Computed values

## W4MnCr7Ge2Si2 [Fmm2]
r²SCAN results
mean Cr–neighbor distance (14 nearest neighbors): 2.752 Å